First-principles data

Zr₃VS₈ in R3̄m by r2SCAN+rVV10 → incompressibility 37 GPa
Ta3Ru4Cu in Pmmm by r²SCAN → incompressibility 260 GPa
Ta₂NbSe₄ in C2/m by r²SCAN → incompressibility 94 GPa
SrZnSn₃ in I4mm by r²SCAN → incompressibility 47 GPa
Nb6Ni16Si7 in Fm-3m by r²SCAN → incompressibility 237 GPa
K₂CoSe₂ in Ibam by r2SCAN+rVV10 → incompressibility 27 GPa
TlHfPS₅ in P1̄ by r2SCAN+rVV10 → incompressibility 20 GPa
LaAgAs₂ in Pbcm by r²SCAN → incompressibility 73 GPa
MoAl12 in Im-3 by r²SCAN → incompressibility 96 GPa
Ta5Mo4Zn in P4/mmm by r²SCAN → incompressibility 221 GPa
Zr3NiAl3Ge2 in P-62m by r²SCAN → incompressibility 132 GPa
SrCo₃P₂ in C2/m by r²SCAN → incompressibility 91 GPa
C₁₂H₁₄CaN₈ in P2₁/c by r2SCAN+rVV10 → incompressibility 17 GPa
La2RhAu3Zn4 in P-4m2 by r²SCAN → incompressibility 99 GPa
MgNiB₄ in Cmmm by r²SCAN → incompressibility 194 GPa
K2SnBr6 in P21/c by r2SCAN+rVV10 → incompressibility 16 GPa; vs experiment: K2SnBr6 (phase not stated): bulk modulus = 12.5 GPa